First-principles data

ZnCdMg2Te4 (space group Pmm2)
functional: DFT-HSE06
theoretical bandgap energy: 2.38 eV

Ge5Si2C (space group P3m1), +0.75% uniaxial strain along [11-20]
functional: DFT-HSE06
theoretical bandgap energy: 0.00 eV

PbBi2S4 (space group R-3m)
functional: M05
theoretical bandgap energy: 2.27 eV

HfMo4Se9Te (space group P3m1)
functional: optB88-vdW
theoretical bandgap energy: 0.00 eV

AlInTe2 (space group C2/m)
functional: DFT-HSE06
theoretical bandgap energy: 1.36 eV

Zn2CdS2Se (space group C222), +1% biaxial strain in the (001) plane
functional: DFT-HSE06
theoretical bandgap energy: 1.78 eV

KY2NbO6 (space group R3)
functional: OFR2
theoretical bandgap energy: 3.74 eV

GaTi2Hf (space group Pmmm)
functional: DFT-HSE06
theoretical bandgap energy: 0.00 eV